DFT results

* sodium nitrate (NaNO$_3$) (P2/c): DFT-r2SCAN heat of formation -0.99 eV per atom [lab value: NaNO3 (R-3c): formation enthalpy -467.9 kJ/mol (298 K)]
* Sn$_2$Tc (I4/mcm): DFT-PBE heat of formation -0.01 eV per atom
* Dy$_{3}$CuGeS$_{7}$ (#173): DFT-r2SCAN heat of formation -1.68 eV per atom
* hexagonal indium zinc sulfide (P3m1): DFT-r2SCAN heat of formation -0.76 eV per atom
* AlCu$_{42}$Ni$_8$Pa$_{14}$ (P$\bar{6}$): DFT-r2SCAN heat of formation -0.12 eV per atom
* Th$_2$KSe$_4$S$_2$ (Immm): r2SCAN+rVV10 heat of formation -1.78 eV per atom
* AgTe$_2$ (C2/m): DFT-r2SCAN heat of formation 0.01 eV per atom
* TaH (P4/nmm): DFT-r2SCAN heat of formation -0.19 eV per atom
* CoScC$_2$ (Amm2): DFT-r2SCAN heat of formation -0.35 eV per atom
* Zr2Rh (I4/mcm): DFT-r2SCAN heat of formation -0.58 eV per atom
* TaRbB$_6$O$_{12}$ (R$\bar{3}$): r2SCAN+rVV10 heat of formation -2.69 eV per atom
* K$_2$OSeCl$_4$ (P4mm): DFT-r2SCAN heat of formation -1.43 eV per atom